As measured, unstrained Cu2ZnSiS4 (wurtz-stannite, Pmn21) has a smallest direct gap of 3.48 eV (single crystal, E parallel to c, extrapolated to 0 K, piezoreflectance).
Q: What does WC give for Cu2ZnSiS4 (Pmn21) (+0.75% uniaxial strain along [001])?
A: The calculated smallest direct gap is 1.556 eV.

Q: What does HSE06+D3 give for C7H8N4Te (P2_1) ((010) plane strained biaxially by -2%)?
A: The lattice constant a is 4.447 Å, the lattice constant b is 5.825 Å, the lattice constant c is 17.11 Å, the density is 2.067 g/cm³, the mean distance to the nearest neighbour is 1.207 Å and the shortest distance from C to its first shell of neighbours is 1.080 Å.

Task: estimate the PET-OMat-S (machine-learned potential) result for zirconium titanium vanadium nitride (ZrTiVN3) (P3m1) ((0001) plane strained biaxially by +1.6%).
Answer: energy relative to the unstrained cell 5.061 meV/atom and mean in-plane stress, positive in tension 5.146 GPa

Task: estimate the r²SCAN result for In2Cu2Se2TeS (P1).
Answer: density 5.595 g/cm³, mean distance to the nearest neighbour 2.424 Å, lattice constant a 5.828 Å, lattice constant b 5.855 Å, lattice constant c 7.169 Å and mean distance from the In site to its 4 nearest neighbours 2.641 Å

Task: estimate the GFN1-xTB (tight binding) result for NiSi2 (Fm-3m) (+1.5% biaxial strain in the (001) plane).
Answer: energy relative to the unstrained cell -0.103 meV/atom and mean in-plane stress, positive in tension 0.174 GPa

Q: What does LDA give for GeSb2Te4 (R3m)?
A: The volume is 30.4 Å³/atom.

Task: estimate the vdW-DF3-opt1 result for barium platinum germanide (BaPtGe2) (R-3m).
Answer: volume 23.2 Å³/atom

Q: What does PET-MAD-S 1.6+D3(BJ) (machine-learned potential) give for strontium magnesium lead nitride (SrMg3PbN4) (P-1) (P1-type order, 27% pairs of dissimilar atoms) (remark: doubtful: a label or description may not fit the structure that was computed)?
A: The energy relative to the Cm order with 46% unlike pairs is -7.963 meV/atom.

Q: What does rev-vdW-DF2 give for B2PN (Amm2)?
A: The extinction coefficient at 193 nm is 1.047.

Q: What does vdW-DF-cx give for magnesium scandium hafnium oxide (MgSc2HfO6) (P-6m2)?
A: The calculated smallest direct gap is 0.947 eV.

Q: What does vdW-DF2 give for cesium osmium bromide (CsOsBr6) (R-3m) (at p = 1 GPa)?
A: The largest spin moment on one atom is 1.925 μB.

Task: estimate the revTPSS result for strontium hafnium antimonide (SrHfSb2) (R-3m) (remark: doubtful: it includes the strain energy of another functional's geometry).
Answer: formation energy -0.77 eV/atom

Task: estimate the PBEsol result for manganese iron silicide (Mn2FeSi) (F-43m) (remark: doubtful).
Answer: formation energy -0.41 eV/atom

Q: What does r²SCAN give for titanium gallium bromide (TiGaBr6) (R-3)?
A: The volume is 26.9 Å³/atom.

Task: estimate the HSE06 result for the Cs-Ba-Bi compound CsBaBi (P4/nmm) (at p = 3 GPa).
Answer: calculated smallest direct gap 1.416 eV, shear modulus (Hill average) 5.37 GPa, Young's modulus (Hill average) 14.91 GPa, elastic constant C11 30.89 GPa, elastic constant C12 14.88 GPa and elastic constant C13 19.33 GPa

Q: What does PBEsol give for Cs2HfI3Cl3 (Fmm2) (remark: doubtful: two programs disagree under PBEsol)?
A: The volume is 38.0 Å³/atom.